Computed values

Calculations on RuNiF6 (R-3) with AM05 yield an electronic density of states near the Fermi level (within about 0.2 eV) of 0.530 states/eV per atom, a spin polarisation near the Fermi level of -99.38 % and a largest local spin magnetic moment μ_spin of 1.631 Bohr magnetons.